* freestanding (110)-oriented Hf₀.₅Zr₀.₅O₂ thin film 8 cation layers thick, cut from the ferroelectric orthorhombic Pca2_1 phase, polar axis along c, alternating Hf and Zr planes, 3 H₂O adsorbed per 37 Å² surface cell on each side: r²SCAN+rVV10 (remark: not checked against measurements) surface stress along the 5.06 Å cell edge (tensile positive) -0.62 N/m, surface stress in the in-plane direction orthogonal to the 5.06 Å edge of the surface cell (positive values tensile) -0.64 N/m, magnitude of the surface shear stress along the 5.06 Å cell edge 0.00 N/m
* freestanding (001)-oriented ZrO₂ thin film 6 cation layers thick, cut from the ferroelectric orthorhombic Pca2_1 phase, spontaneous polarization along c, positive termination gains 1 Cl⁻ and negative termination gains 1 H⁺, both per 27 Å²: r²SCAN+rVV10 (remark: not checked against measurements) surface stress along the 5.06 Å cell edge (tensile positive) 0.90 N/m, surface stress in the in-plane direction orthogonal to the 5.06 Å edge of the surface cell (positive values tensile) -1.49 N/m, magnitude of the surface shear stress along the 5.06 Å cell edge 0.88 N/m